DFT results

- AgGa2AsSe2 (space group I-4m2, No. 119), Zn_{Ga}, 1 in 10: SOGGA (remark: doubtful: it includes the strain energy of another functional's geometry) substitution energy 0.41 eV
- TiIrPdCu intermetallic (space group F-43m, No. 216), Co_{Ir}, 1 in 8: DFT (PBEsol) mean density of states in a window of roughly ±0.4 eV centred on E_F 0.410 states/eV per atom, spin polarisation near the Fermi level 0.70 %, total magnetic moment per cell 0.171 μ_B, maximum site-projected spin moment 0.287 μ_B
- BiSb3Se6 (space group P21/m): DFT (PBEsol) (remark: doubtful: the gap is so narrow that the bands may be inverted) CBM effective mass 0.15 m0
- Cd2Hg2ZnS5 (space group I-4m2), (100) surface, 6.1 Å film: r2SCAN meta-GGA E_surf 0.42 J/m²
- hafnium nickel silicide Hf3Ni2Si4 (space group C2/m, No. 12): r2SCAN meta-GGA formation enthalpy -0.80 eV per atom
- SrCaMgPBi (space group Cmc21, No. 36): HSE12s calculated VBM–CBM gap 1.22 eV
- YSeF (space group P-6m2, No. 187): DFT (PBEsol) elastic constant C13 44.08 GPa, elastic constant C33 164.2 GPa, elastic constant C44 47.38 GPa, Poisson's ratio ν_H in the Hill approximation 0.285
- gadolinium niobium oxide GdNbO4 (space group C2/c, No. 15), Ru_{Nb}, 1 in 4: SCAN+rVV10 maximum site-projected spin moment 6.831 μ_B